DFT results

Within WC, Ti2Ni2GeSi [P21/m] (+1% biaxial strain in the (010) plane) (remark: doubtful: the average over energy may be far from the value at the Fermi level itself, and can even change the other way) is found to have a near-Fermi-level density of states (DOS, window half-width ≈ 0.4 eV) of 0.554 states/eV per atom.